1. F₆K₂Pd (space group Fm3̄m): DFT-r2SCAN theoretical E_gap 2.63 eV
2. AgB₂CuH₈ (space group P3m1): GW (G₀W₀@PBE) theoretical E_gap 3.77 eV
3. Cl₄Na₂Ni (space group I4₁/amd), AFM, alternating (001) planes: DFT-r2SCAN max. atomic spin moment ms 1.562 μB, ΔE relative to the ferromagnetic (FM) start 3.92 meV per Ni atom
4. Mg₂O₆TiZr (space group P4/mmm): AM05 electron effective mass 0.28 m₀